{"formula": "Cu2HgSnTe4", "sg": "I-42m", "xc": "mBJ", "remark": "doubtful: the gap is so narrow that the bands may be crossed or inverted", "calculated smallest direct gap [eV]": 0.105}
{"formula": "HgIn2PbBr4", "sg": "C2/m", "xc": "evGW0@r²SCAN", "calculated smallest direct gap [eV]": 2.573}
{"formula": "Pd₅Mg", "sg": "Cmmm", "case": "at 3 GPa", "xc": "DFT (r2SCAN)", "lattice constant a [Å]": 3.839, "lattice constant b [Å]": 11.79, "lattice constant c [Å]": 3.918, "density [g/cm³]": 10.42, "mean distance to the nearest neighbour [Å]": 2.741, "shortest distance from Pd to its first shell of neighbours [Å]": 2.739}
{"formula": "MoCrLa₂O₈", "sg": "C2", "case": "+1% uniaxial strain along [001]", "xc": "SevenNet-0 (machine-learned potential)", "energy relative to the unstrained cell [meV/atom]": 0.278, "uniaxial stress, positive in tension [GPa]": 0.594}
{"formula": "V₃Ti", "sg": "P4/nmm", "xc": "PET-MAD-S 1.6 (machine-learned potential)", "bulk modulus [GPa]": 113}
{"formula": "RhZrTi₄", "sg": "P4/mmm", "xc": "DFT (PBEsol)", "remark": "without LO-TO splitting", "highest zone-center phonon frequency [cm⁻¹]": 307}
{"formula": "Ru₂TaSi", "sg": "P4/mmm", "xc": "PET-MAD-S 1.6 (machine-learned potential)", "remark": "without LO-TO splitting", "highest zone-center phonon frequency [cm⁻¹]": 360}
{"formula": "AgPdSr₂N", "sg": "P4/mmm", "xc": "DFT (PBEsol)", "formation energy [eV per atom]": -0.44}